DFT results

rhombohedral Zn$_4$SnSe$_4$Te [R3m] / rev-vdW-DF2 / electronic density of states near the Fermi level (within about 0.2 eV) 0.138 states/eV per atom
Ag2CuAl [P4/mmm] / HISS (remark: doubtful: it relaxed to a cell whose proportions differ from the given one's by over 8%) / electronic density of states near the Fermi level (within about 0.2 eV) 0.217 states/eV per atom / Fermi velocity averaged over the Fermi surface 13.90 10⁵ m/s / C$_{11}$ 149.0 GPa / C$_{12}$ 63.39 GPa / C$_{13}$ 112.8 GPa / C$_{33}$ 99.17 GPa
trigonal Al$_5$CuIrNb [P3m1] / PBEsol / electronic density of states near the Fermi level (within about 0.2 eV) 0.481 states/eV per atom
HfSnSe2Te2 [Cm] / r²SCAN+rVV10 / electronic density of states near the Fermi level (within about 0.2 eV) 0.197 states/eV per atom
monoclinic Sn$_3$Co$_2$Y$_3$ [C2/m], biaxially strained by -2.25% in the (001) plane / OFR2 / electronic density of states near the Fermi level (within about 0.2 eV) 0.655 states/eV per atom
orthorhombic Ga$_5$Cd$_3$Mg [Fmm2], applied [100]–[001] shear of +1.2% / HSE06 / electronic density of states near the Fermi level (within about 0.2 eV) 0.326 states/eV per atom / elastic strain energy 0.059 meV atom⁻¹ / shearing stress (τ) 0.118 GPa
tetragonal Pt$_4$Si [P4/nmm] / GAM / electronic density of states near the Fermi level (within about 0.2 eV) 0.546 states/eV per atom
orthorhombic SnGe [Amm2] / rSCAN / electronic density of states near the Fermi level (within about 0.2 eV) 0.363 states/eV per atom
rock-salt InP [Fm-3m], +2.4% uniaxial strain along [110], other dimensions held / WC / electronic density of states near the Fermi level (within about 0.2 eV) 0.565 states/eV per atom / Fermi velocity averaged over the Fermi surface 7.181 10⁵ m/s
RhPdNi2Ge2 [P4mm], +1.5% uniaxial strain along [100] / LDA / electronic density of states near the Fermi level (within about 0.2 eV) 0.405 states/eV per atom
tetragonal Pd$_6$CoCr [P4/mmm] / HSE03 (remark: not the ground state) / electronic density of states near the Fermi level (within about 0.2 eV) 0.664 states/eV per atom / spin polarisation of the electronic states near the Fermi level -44.69 % / highest spin moment of any atom 3.607 μB
monoclinic InAuNi$_4$ [C2/m], in the Pd$_4$AuIn lattice / r2SCAN / electronic density of states near the Fermi level (within about 0.2 eV) 1.238 states/eV per atom / spin polarisation of the electronic states near the Fermi level -70.29 % / highest spin moment of any atom 0.758 μB